Calculated properties

Q: What does HSE06-D3(BJ)//r2SCAN+rVV10 give for the reaction Zr(CO)2* + 4 F* → ZrF4(CO)2(g) at the added Zr atom (originally bonded to 6 F) on β-ZrF4(100) with one added ZrF4 unit (1.54 nm² cell) (remark: not checked against measurements)?
A: The etch product desorption energy is 1.89 eV.

Q: What does rev-vdW-DF2//r2SCAN+rVV10 give for the reaction La(CF3COO)3* → La vacancy + La(CF3COO)3(g) at a top La atom (originally bonded to 8 Cl) on (10-10) surface of LaCl3 (A = 1.96 nm² per surface cell) (remark: not checked against measurements)?
A: The etch product desorption energy is 4.56 eV.

Q: What does RPBE//r2SCAN+rVV10 give for the reaction La(CF3COO)2* + F* → La vacancy + LaF(CF3COO)2(g) at a top La atom (originally bonded to 9 F) on (0001) surface of LaF3 (A = 1.33 nm² per surface cell) (remark: not checked against measurements)?
A: The etch product desorption energy is 2.09 eV.

Task: estimate the r2SCAN+rVV10 result for the reaction ZrI2* + 2 F* → Zr vacancy + ZrF2I2(g) at a top Zr atom (originally bonded to 6 F) on non-crystalline ZrF4 (A = 1.39 nm² per surface cell) (remark: not checked against measurements; one site of one small amorphous model).
Answer: etch product desorption energy 2.45 eV

Q: What does r2SCAN+rVV10 give for the reaction Cu(NH2)* + Cl* → Cu vacancy + CuCl(NH2)(g) at a top Cu atom (originally bonded to 4 Cl) on (001) surface of CuCl2 (A = 1.67 nm² per surface cell) (remark: not checked against measurements; a lower magnetic state may exist)?
A: The etch product desorption energy is 3.52 eV.

Task: estimate the RPBE//r2SCAN+rVV10 result for the reaction Ga(SCH3)* + 2 F* → Ga vacancy + GaF2(SCH3)(g) at a top Ga atom (originally bonded to 5 F) on GaF3(01-12) at its fivefold site (2.01 nm² cell) (remark: not checked against measurements).
Answer: etch product desorption energy 1.86 eV

Task: estimate the ωB97M-V//r2SCAN+rVV10 result for the reaction AlCl3(en)* + 3 H* (on O) → Al vacancy holding 3 H + AlCl3(en)(g) (en = ethylenediamine) at a top Al atom (originally bonded to 3 O) on clean α-Al2O3(0001) surface (A = 1.37 nm² per surface cell) (remark: not checked against measurements; a state may be metastable).
Answer: etch product desorption energy 3.61 eV

Q: What does HSE06-D3(BJ)//r2SCAN+rVV10 give for the reaction Hf(Me2amd)* + 3 F* → Hf vacancy + HfF3(Me2amd)(g) (Me2amd = N,N'-dimethylacetamidinate) at a top Hf atom (originally bonded to 6 F) on (-111) surface of HfF4 (A = 1.78 nm² per surface cell) (remark: not checked against measurements)?
A: The etch product desorption energy is 3.57 eV.

Q: What does RPBE//r2SCAN+rVV10 give for the reaction Ni(py)2* + 2 F* → Ni vacancy + NiF2(py)2(g) (py = pyridine) at a top Ni atom (originally bonded to 5 F) on (110) surface of NiF2 (A = 1.20 nm² per surface cell) (remark: not checked against measurements; a state may be metastable; a structure isn't fully relaxed; another spin state is close in energy)?
A: The etch product desorption energy is 1.35 eV.

Q: What does HSE06-D3(BJ)//r2SCAN+rVV10 give for the reaction Mn(NMe2)* + Cl* → Mn vacancy + MnCl(NMe2)(g) at a top Mn atom (originally bonded to 5 Cl) on (10-14) surface of MnCl2 (A = 1.58 nm² per surface cell) (remark: not checked against measurements)?
A: The etch product desorption energy is 3.32 eV.

Task: estimate the rev-vdW-DF2//r2SCAN+rVV10 result for the reaction In(en)* + 3 F* → In vacancy + InF3(en)(g) (en = ethylenediamine) at a top In atom (originally bonded to 6 F) on (01-12) surface of InF3 (A = 1.17 nm² per surface cell) (remark: not checked against measurements).
Answer: etch product desorption energy 4.70 eV

Q: What does r2SCAN+rVV10 give for the reaction Li(acnac)* → Li vacancy + Li(acnac)(g) (acnac = 4-iminopent-2-en-2-olate) at a top Li atom (originally bonded to 5 F) on (100) surface of LiF (A = 1.18 nm² per surface cell) (remark: not checked against measurements)?
A: The etch product desorption energy is 2.42 eV.

Task: estimate the HSE06-D3(BJ)//r2SCAN+rVV10 result for the reaction Al(OiPr)3* → Al vacancy + Al(OiPr)3(g) at a top Al atom (originally bonded to 6 F) on α-AlF3(01-12) at its sixfold site (1.92 nm² cell) (remark: not checked against measurements; a state may be metastable).
Answer: etch product desorption energy 5.06 eV

Q: What does r2SCAN+rVV10 give for the reaction Zr(CH3COO)3* + F* → Zr vacancy + ZrF(CH3COO)3(g) at a top Zr atom (originally bonded to 6 F; already out on the surface, 6.4 Å from its lattice site) on fluorinated (-111) facet of m-ZrO2 carrying 18.0 F per square nanometre (reconstructed surface, 1.33 nm² cell) (remark: not checked against measurements; includes a rearrangement of the surface; the surface has many rebuilt forms, and lower ones may exist; the surface is metastable, as it has a lower form)?
A: The etch product desorption energy is 4.32 eV.

Q: What does ωB97M-V//r2SCAN+rVV10 give for the reaction FeCl* + 2 F* → Fe vacancy + FeF2Cl(g) at a top Fe atom (originally bonded to 5 F) on FeF3(01-12) (5-fold-coordinated site) (A = 1.33 nm² per surface cell) (remark: not checked against measurements; a state may be metastable)?
A: The etch product desorption energy is 4.73 eV.

Q: What does HSE06-D3(BJ)//r2SCAN+rVV10 give for the reaction Sn(Me2amd)* + 3 F* → Sn vacancy + SnF3(Me2amd)(g) (Me2amd = N,N'-dimethylacetamidinate) at a top Sn atom (originally bonded to 5 O and 1 F) on surface-fluorinated rutile-type SnO2(110) with an areal F density of 9.3 nm⁻² (A = 1.29 nm² per surface cell) (remark: not checked against measurements; sensitive to the slab's thickness)?
A: The etch product desorption energy is 5.31 eV.